compound & case & method & remark & polar displacement of the metals along the metal-oxygen chain axis [Å] \\
\hline
single-layer NbOBr$_{2}$ with the NbOI$_{2}$-type structure & at -2% strain along the halogen-bridged axis with the other axis held, relaxed from a polar start & r²SCAN+rVV10 & this method missed its lab check & 0.113 \\